Zn(C2H5)* on Ni(111)
functional: r²SCAN+rVV10//rev-vdW-DF2
remark: the same calculation in rev-vdW-DF2 missed its lab check
E_f [reference phases: Zn(s), CH4(g), H2(g)]: 0.89 eV

interstitial oxygen in amorphous indium gallium zinc oxide (In:Ga:Zn = 1:4:1), at a site where it rests at charge 0 as a peroxide ion, with O bonded to In at 2.17 Å, In at 2.23 Å, and O bonded to Ga at 1.93 Å, Ga at 2.02 Å
functional: DD-PBE0
remark: a learned potential made the glass; not checked against measurements, and a related check on crystals missed; a single hole may be bound too weakly; one site in one model
effective correlation energy U_eff: -0.64 eV